r2SCAN predicts that Ge1 Mg1 O12 S3 (space group R3c) has an electron density of states mass of 0.46 m_e, an effective density of conduction states at 300 K of 7.9e+18 per cm³, a distance to the next conduction band of 2.97 eV, a hole mass of 9.7 m_e, a hole density of states mass of 13 m_e and an effective density of valence states at 300 K of 1.1e+21 per cm³.
r2SCAN gives Ac2 K2 O10 Zr3 (space group I4/mmm) an electron density of states mass of 1.0 m_e, an effective density of conduction states at 300 K of 2.6e+19 per cm³, a distance to the next conduction band of 0.25 eV, a hole mass of 5.7 m_e, a hole density of states mass of 9.7 m_e and an effective density of valence states at 300 K of 7.5e+20 per cm³.
r2SCAN gives Cd1 F8 Sr3 (space group I4/mmm) an electron density of states mass of 0.61 m_e, an effective density of conduction states at 300 K of 1.2e+19 per cm³, a distance to the next conduction band of 2.73 eV, a hole mass of 5.3 m_e, a hole density of states mass of 16 m_e and an effective density of valence states at 300 K of 1.5e+21 per cm³.
r²SCAN+U+rVV10 gives I6 Np1 Ti1 (space group P-31m) an electron density of states mass of 5.7 m_e, an effective density of conduction states at 300 K of 3.4e+20 per cm³, a distance to the next conduction band of its spin of 0.00 eV, a distance to the conduction bottom of the other spin of 0.56 eV, a hole mass of 2.1 m_e and a hole density of states mass of 2.9 m_e.
r²SCAN+U predicts that Ca4 Ni1 O6 (space group R-3c) has an electron density of states mass of 5.0 m_e, an effective density of conduction states at 300 K of 2.8e+20 per cm³, a distance to the next conduction band of 0.00 eV, a hole mass of 8.2 m_e, a hole density of states mass of 12 m_e and an effective density of valence states at 300 K of 1.1e+21 per cm³.
r²SCAN+rVV10 gives Sr2P3 (space group P21/c) an electron density of states mass of 1.5 m_e, an effective density of conduction states at 300 K of 4.5e+19 per cm³, a distance to the next conduction band of 0.02 eV, a hole mass of 3.0 m_e, a hole density of states mass of 4.8 m_e and an effective density of valence states at 300 K of 2.6e+20 per cm³.
r²SCAN+rVV10 predicts that Br2 I2 Nb1 (space group Immm) has an electron density of states mass of 2.5 m_e, an effective density of conduction states at 300 K of 1e+20 per cm³, a distance to the next conduction band of 0.25 eV, a hole mass of 7.4 m_e, a hole density of states mass of 16 m_e and an effective density of valence states at 300 K of 1.5e+21 per cm³.
r2SCAN predicts that As2 Fe1 Ru1 Ta2 (space group Pm) has an electron density of states mass of 0.66 m_e, an effective density of conduction states at 300 K of 1.4e+19 per cm³, a distance to the next conduction band of 0.00 eV, a hole mass of 0.89 m_e, a hole density of states mass of 1.2 m_e and an effective density of valence states at 300 K of 3.2e+19 per cm³.
r2SCAN predicts that RaGdF5 (space group C2/c) has an electron density of states mass of 32 m_e, an effective density of conduction states at 300 K of 4.5e+21 per cm³, a distance to the next conduction band of its spin of 0.00 eV, a distance to the conduction bottom of the other spin of 1.00 eV, a hole mass of 16 m_e and a hole density of states mass of 9.4 m_e.
r2SCAN predicts that Ag2 F7 Ge1 (space group C2/c) has an electron density of states mass of 19 m_e, an effective density of conduction states at 300 K of 2.1e+21 per cm³, a distance to the next conduction band of its spin of 2.94 eV, a hole mass of 38 m_e, a hole density of states mass of 14 m_e and an effective density of valence states at 300 K of 1.3e+21 per cm³.
r2SCAN predicts that Ba2 O5 Se1 (space group I4mm) has an electron density of states mass of 0.67 m_e, an effective density of conduction states at 300 K of 1.4e+19 per cm³, a distance to the next conduction band of 1.83 eV, a hole mass of 6.0 m_e, a hole density of states mass of 6.0 m_e and an effective density of valence states at 300 K of 3.7e+20 per cm³.
r2SCAN gives Bi2 Mg1 O6 Pt1 (space group P2_1/c) an electron density of states mass of 1.7 m_e, an effective density of conduction states at 300 K of 5.6e+19 per cm³, a distance to the next conduction band of 0.00 eV, a hole mass of 1.6 m_e, a hole density of states mass of 2.3 m_e and an effective density of valence states at 300 K of 8.7e+19 per cm³.